ordered Sr0.5Ca0.5La2InN (No. 139) by HISS (remark: doubtful: the cell and its end members may not have kept one structure) -> E_mix (ref. SrLa2InN and CaLa2InN, both P4/mmm) 1.943 meV per atom